Computed values

According to DFT-HSE06, titania (space group P321) has a theoretical bandgap of 4.06 eV. In experiments on TiO2 (phase not stated), the band gap is 3.2 eV (pure). At the DFT-r2SCAN level, C2SiW(10-10) surface (space group P63mc) shows a workfunction of 4.13 eV. At the r2SCAN+rVV10 level, Sn3Ge4Si (space group I-42m) (temperature: 300) shows a lattice thermal conductivity along [001] at 300 K obtained by solving the BTE with r2SCAN force constants of 21.98 W/(m K). At the r2SCAN+rVV10 level, TeZnZr (space group P4/nmm) shows a largest site-resolved magnetic moment of 0.17 μ_B, a saturation magnetisation μ_0M_s of 0.07 T and an absolute DOS spin polarization at E_F of 13 %. According to DFT-r2SCAN, H2Li2Pd (space group I4/mmm) has a ΔE_f of -0.46 eV per atom. At the DFT-r2SCAN level, Sr3WO6 (space group P21/c) shows a magnetic moment per atom of 0.00 μ_B/atom. At the DFT-r2SCAN level, BaLa2O4(311) surface (space group Fd-3m) shows a VBM depth below vacuum of 3.43 eV. According to r2SCAN+U+rVV10, CrF6Mo (space group R-3) has a bulk elastic modulus of 44 GPa. According to r2SCAN+rVV10, AsCuNa2S4 (space group Pc) has a ΔE_f of -0.68 eV per atom. At the DFT-r2SCAN level, La2Mg2Y (space group I4/mmm) shows a volume of 31.4 Å³/atom. At the Boltzmann equation in PET-MAD, on a structure that the potential relaxed and DFT didn't level, Ba4Al6O12Te (space group I-43m) (temperature: 300) shows a MLIP-BTE ⟨κ_lat⟩ at 300 K of 3.38 W/(m K), a maximum directional lattice thermal conductivity κ_lat at T = 300 K (BTE with MLIP force constants) of 3.38 W/(m K), a Boltzmann-transport lattice thermal conductivity κ_l along the poorest-conducting direction at 300 K from a machine-learned force field of 3.38 W/(m K), a highest-to-lowest directional ratio of lattice thermal conductivity κ_l at 300 K obtained by solving the BTE with a machine learning potential (MLP) of 1.00, an isotopically pure mean κ_L at 300 K (MLIP, BTE) of 3.39 W/(m K) and a MLIP-BTE average phonon linewidth normalized by frequency at 300 K of 1.60 %. At the r2SCANh level, HfO4Pb2 (space group P42/mbc) shows a ΔE_f of -2.33 eV per atom. At the DFT-HSE06 level, Li3Y3W2O12 (space group Ia-3d) shows a magnetic moment per atom of 0.00 μ_B/atom. At the Boltzmann equation in PET-MAD, on a structure that the potential relaxed and DFT didn't level, yttrium orthoaluminate (space group Pnma) (temperature: 300, grain: 20) shows an orientationally averaged lattice thermal conductivity κ_lat with grain-boundary scattering (d = 20 nm, T = 300 K, ML potential, BTE) of 4.29 W/(m K). According to DFT-r2SCAN, Fe5Nb4Sb4 (space group P-43m) has a largest site-resolved magnetic moment of 2.06 μ_B, a saturation magnetisation μ_0M_s of 0.11 T and an absolute DOS spin polarization at E_F of 11 %. At the DFT-r2SCAN level, CaFLaO4 (space group Cm) shows a modulus of rigidity (G) of 37 GPa and a Young modulus of 95 GPa. At the Boltzmann equation in PET-MAD, on a structure that the potential relaxed and DFT didn't level, Mg3Te4Tl2 (space group Pnma) (temperature: 300) shows a MLIP-BTE average phonon linewidth normalized by frequency at 300 K of 22.04 %. According to r2SCAN+rVV10, AlGaS2 (space group R3m) has a theoretical bandgap of 1.64 eV. According to DFT-r2SCAN, wurtzite silicon carbide(10-10) surface has a surface energy γ of 2.60 J/m². In experiments on SiC (phase not stated), the mean surface energy is 2.8 J/m² (ceramic). At the DFT-r2SCAN level, the (10-10) surface of Ti2GaC MAX phase (space group P63/mmc) shows a workfunction of 3.95 eV. At the DFT-r2SCAN level, Al9Co3Cu2 (space group P63/mmc) shows a bulk elastic modulus of 129 GPa. According to DFT-r2SCAN, AlBa3LaO8Ti (space group Pc) has a magnetic moment per atom of 0.00 μ_B/atom. At the DFT-PBEsol level, half-Heusler GeNiZr (space group F-43m) shows a ΔE_f of -0.85 eV per atom. At the perturbation theory (r2SCAN) level, CuNbTe6W2 (space group Cmc21) (temperature: 600, bands: hse06, carriers: holes, doping: 19) shows a high-frequency dielectric constant used as input to AMSET of 16.1. At the rev-vdW-DF2 level, S2TaTl3 (space group R3m) shows a volume of 24.4 Å³/atom. At the r2SCAN, from the Fermi surface level, GeNi2Sr (space group R-3m) shows a mean intraband plasma frequency of 5.42 eV. According to DFT-r2SCAN, Co3O6Y (space group Cmcm) has a magnetic moment per atom of 0.00 μ_B/atom. According to DFT-r2SCAN, Ga4LiMg2(001) surface (space group I4/mmm) has a workfunction of 4.58 eV. At the DFT-r2SCAN level, Al3Ga3O8 (space group R3m) shows a mass density of 4.53 g/cc and a cohesive energy E_c of 5.60 eV per atom. At the DFT-r2SCAN level, Pd6ScZr (space group P63/mmc) shows a bulk elastic modulus of 173 GPa. At the DFT-r2SCAN level, B6N4O4Sr (space group C2/c) (temperature: 300) shows a lattice thermal conductivity along [001] at 300 K obtained by solving the BTE with r2SCAN force constants of 2.61 W/(m K). At the DFT-r2SCAN level, Mg3N3OTa (space group R3m) shows a ΔE_f of -1.70 eV per atom.